Simulation summary

DFT-HSE06 gives Ti4Pt4GeSi3 (R3m) a computed largest Eg near the Fermi energy of 1.672 eV and a computed gap between the highest occupied and lowest unoccupied levels of 1.672 eV.